Calculated properties

compound, space group, measured, functional, result
AgInSiSe₄, "I4̄, tetragonal", -, r2SCAN+rVV10, bulk modulus B 38 GPa
V₆Rh₅Pt, "Immm, orthorhombic", -, r²SCAN, V 3d orbital occupancy per atom 3.8; centre of gravity of the occupied V 3d states with respect to the Fermi energy -2.01 eV; Rh 4d orbital occupancy per atom 8.2; centre of gravity of the occupied Rh 4d states with respect to the Fermi energy -3.22 eV; Pt 5d orbital occupancy per atom 8.8; centre of gravity of the occupied Pt 5d states with respect to the Fermi energy -4.34 eV
Mg₁₆Al₁₃, "I4̄3m, cubic", -, r²SCAN, distance between nearest aluminum atoms 2.68 Å; shortest Mg–Al distance 2.90 Å
γ-GeTe, -, "GeTe (R3m): refractive index = 6 (polycrystal, 298 K, zero-frequency limit, electronic part only), electronic permittivity = 36 (295 K)", r2SCAN+rVV10 shifted to the HSE06 gap, static index of refraction (electronic only) 6.87; high-frequency dielectric constant ε_∞ 47.2; RI at 589 nm 4.43; Δn(λ → ∞) 0.506; Δn(589 nm) 0.684; photon energy at which the direct absorption coefficient reaches 1 μm⁻¹ 0.67 eV
DyFe₂PaO₈, "I4̄m2, tetragonal", -, r2SCAN+U shifted to the HSE06 gap, static index of refraction (electronic only) 2.34; high-frequency dielectric constant ε_∞ 5.46; RI at 589 nm 2.83; Δn(λ → ∞) 0.320; Δn(589 nm) 1.011; photon energy at which the direct absorption coefficient reaches 1 μm⁻¹ 1.85 eV
RbPdH₃, "P6₃/mmc, hexagonal", -, r²SCAN, shortest Pd–H distance 1.80 Å; shortest Rb–H distance 3.03 Å
Ra₂LuBiO₆, "Fm3̄m, cubic", -, r²SCAN, average volume per atom 16.0 A^3/atom
Sb₂As, "C2/m, monoclinic", -, r2SCAN+rVV10, As 4p orbital occupancy per atom 3.4; centre of gravity of the occupied As 4p states with respect to the Fermi energy -3.51 eV